Simulation summary

revTPSS run on Ba2CuAl7 (space group P-4m2) finished: formation energy = -0.2 eV per atom
LDA run on GeSi5 (space group P3m1) finished: calculated smallest direct gap = 1.414 eV
PET-OMat-S (machine-learned potential) run on Zn2Li2Ca3P4 (space group P-3m1) finished: formation energy = -0.9 eV per atom
r2SCAN run on Cu2LuLaO2Te2 (space group P4mm), in the unit cell of LaLuCu2O2Se2 (remark: without LO-TO splitting) finished: highest zone-center phonon frequency = 502 cm⁻¹
WC run on CuTl2SbS4 (space group I-42m) (remark: doubtful: the cell is unstable against strain in DFT) finished: elastic constant C11 = 33.50 GPa, elastic constant C12 = 34.74 GPa, elastic constant C13 = 33.58 GPa, elastic constant C33 = 84.36 GPa, elastic constant C44 = -26.85 GPa
LDA run on Ga9Mo2Ti (space group Fmmm) (remark: doubtful: it includes the strain energy of another functional's geometry) finished: formation energy = -0.2 eV per atom
PET-OMAD-S+D3(BJ) (machine-learned potential) run on GaZn3AlSe6 (space group R3m) finished: formation energy = -0.6 eV per atom
rMS-RPBEl run on In3AgAs2Se2 (space group P-4m2) finished: formation energy = -0.3 eV per atom